At the r2SCAN level, hexagonal TiTa2AlC2 (P63/mmc, hexagonal) shows a cell volume per atom of 13 Å3/atom.